K₃Sr₁₆Sm₅As₂S₂₂ in C2/m, monoclinic
functional: r2SCAN+rVV10
enthalpy of formation: -2.33 eV/atom

Al₃AsS₃ in Cmc2₁, orthorhombic
functional: r2SCAN+rVV10
mean atomic volume: 22.1 Å³/atom

CaTbFeCoSi4 in P21/m
functional: r²SCAN
remark: 4f moments left out
magnetization M: 0.00 μB/atom

calcite-type indium borate
functional: HSE
magnetization M: 0.00 μB/atom